Simulation summary

r2SCAN+D4 gives the (11-26) surface of Ag2HfBr6 (space group R-3) a surface energy of 0.2 J/m2.

the study of a defect (r2SCAN, against HSE06's band edges) predicts that a boron substitutional on silicon (BSi) in TiSi2O6 (space group C2/c) has a dopant's formation energy in mid-gap of 1.10 eV.

DFT (r2SCAN) gives Fe6Si2B (space group P-62m) an elongation of the equilibrium shape of 1, a flatness of the equilibrium shape of 1.004, a share of the equilibrium shape on its main form of face of 38 %, a mean surface energy of the equilibrium shape of 2.27 J/m², a formation energy of a 5 nm particle of -0.079 eV per atom and a sphericity of the equilibrium shape of 0.97.

DFT (r2SCAN) predicts that the (11-1) facet of Mn5Si (space group C2/m) has a surface energy of 1.8 J/m2.

DFT (r2SCAN) predicts that the (01-11) facet of ZrHf5Sr24O36 (space group P-3) has a surface energy of 1.0 J/m2.

DFT (r2SCAN) predicts that CoLaB (space group P4/nmm) has a shear modulus of 42 GPa and a Young's modulus of 104 GPa.

DFT (r2SCAN) gives In31AgS32 (space group Cm) a magnetic moment of 0.0 μB/atom.

DFT (r2SCAN) predicts that Ga15NiCu16Se24S8 (space group P1) has a volume of 21 Å³/atom.

DFT (r2SCAN) gives Sn9Mg3Ba (space group C2/m) a formation energy of -0.1 eV/atom.

the study of doping limits (r2SCAN, against HSE06's band edges) predicts that chalcopyrite ZnSiP2 (space group I-42d) has a n-type doping limit below the conduction-band bottom of -0.07 eV and a p-type doping limit above the valence-band top of -0.08 eV.

DFT (r2SCAN) predicts that the (112) facet of GaInCu2Se4 (space group I-4) (remark: may be polar) has a surface energy of 0.6 J/m2.

r2SCANh predicts that Ag24P7NSe32 (space group Cm) has a volume of 24 Å³/atom.

DFT (r2SCAN) predicts that Ti3La2K2O10 (space group I4/mmm) has a volume of 13 Å³/atom.

r2SCAN+U+rVV10 predicts that ZnMnCl4 (space group R-3m) has a largest atomic moment of 4.47 μB, a magnetisation of 0.00 T and a lead of parallel spins over the best other order of -2 meV per magnetic atom.

r2SCAN+rVV10 gives the (11-1) facet of SbS (space group P21/c) a surface energy of 0.2 J/m2.

a search for surface states (r2SCAN+rVV10) predicts that UPbBa2O6 (space group Fm-3m) has a theoretical reach of empty surface states into the gap of 0.05 eV, a theoretical reach of filled surface states into the gap of 0.13 eV and a theoretical part of the gap that surface states fill of 0.18 eV.

DFT (r2SCAN) gives MgCu2-type Fe2Y a density of 6.68 g/cm³, an energy above competing phases of 56 meV/atom, a cohesive energy of 4.44 eV/atom and a states at Fermi level of 1.14 per eV per atom.

r2SCAN+U predicts that W8CrSc7Sr16O48 (space group P-1) has a density of 6.47 g/cm³ and an energy above competing phases of 1 meV/atom.

DFT (r2SCAN) predicts that TaGaCa2O6 (space group P21/m) has a bulk modulus of 179 GPa.

a calculation of effective masses (r2SCAN on HSE06's structure, without spin-orbit coupling) predicts that Mg2AlAsN4 (space group Pmn21) has a distance from the electrons' edge to the other spin's of 0.00 eV, an electrons' distance to the next band at their edge of 1.62 eV, a holes' least distance to the next band, among the states near their edge of 0.08 eV, a hole mass in the lightest direction of 0.68 mₑ, a distance from the holes' edge to the other spin's of 0.00 eV and a holes' distance to the next band at their edge of 0.21 eV.

DFT (r2SCAN) predicts that Sc6SbS5 (space group C2/m) has a volume of 19 Å³/atom.

DFT (r2SCAN) gives the (001) facet of ReY3C3 (space group Cmcm) a work function of 3.3 eV.

DFT (r2SCAN) predicts that the (100) facet of cubic perovskite MnSrO3 (remark: may be polar) has a surface energy of 1.3 J/m2.

DFT (r2SCAN) predicts that La5Si3 (space group I4/mcm) has a density of 5.71 g/cm³, an energy above competing phases of -10 meV/atom, a cohesive energy of 4.88 eV/atom and a states at Fermi level of 0.66 per eV per atom. In the lab, it shows a density of 5.828 g/cm³ (X-ray).

DFT (r2SCAN) gives the (0001) facet of SnFe3Si (space group R-3m) a surface energy of 1.0 J/m2.

r2SCAN+rVV10 gives Pd3Se4 (space group C2/m) a density of 7.79 g/cm³, an energy above competing phases of 32 meV/atom, a cohesive energy of 3.77 eV/atom and a states at Fermi level of 0.41 per eV per atom.

the study of adsorption in BEEF-vdW (on RPBE's structures) predicts that the (100) facet of IrV6Ge (space group Pm-3) has a spread of the adsorption energy of CO over BEEF-vdW's ensemble of 0.21 eV.

DFT (r2SCAN) gives the (11-23) facet of CoV3Hf2 (space group R-3m) (spin-unpolarized) a work function of 3.8 eV.

RPBE predicts that the (101) surface of K2NaFeO3 (space group Cmme) (remark: relaxed again to a volume 9% larger than its try's) has an adsorption energy of N by RPBE of 1.22 eV.

derived from HSE06, and from the study of doping limits (r2SCAN+rVV10, against HSE06's band edges) predicts that NaYS4 (space group P4/nbm) has a span between the two doping limits of 1.50 eV.

DFT (r2SCAN) predicts that GaInMgTe4 (space group I-4) has a shear modulus of 16 GPa and a Young's modulus of 39 GPa.

DFT (r2SCAN) gives the (111) surface of L12 TaIr3 (space group Pm-3m) a surface energy of 2.9 J/m2.